formula  symmetry  system  functional  V/N [Å^3/atom]
scheelite LuLF  -  initial space group I41/a  SevenNet-0+D3(BJ) (machine-learned potential)  11
CaZnSeTe  R3m, No. 160  -  AM05  32
SrCuO2  Cmmm  -  HSE06  13
Ta3B2  P4/mbm, No. 127  -  SG4  12
BaCa3Ni6Cu2  R3m  -  PBEsol  16
MgSnAs2O8  C2/m, No. 12  -  MACE-MPA-0+D3(BJ) (machine-learned potential)  13
CrNbO3  R-3c, No. 167  -  PBEsol  11
Cu2HgSnTe4  I-42m, No. 121  -2.4% axial strain in the [001] direction  PBEsol  29
MgYRh2Sn2  P-3m1, No. 164  -  MACE-MPA-0 (machine-learned potential)  20
MgCd2Hg2S5  R3m, No. 160  pressurized to 4 GPa  r²SCAN  24
ZrS2 (zirconium(IV) sulfide)  P63mc, No. 186  biaxial ε∥ = -0.5%, (0001) plane  rev-vdW-DF2  23
FeGe2  I4/mcm  -0.75% uniaxial strain along [001]  PBEsol  14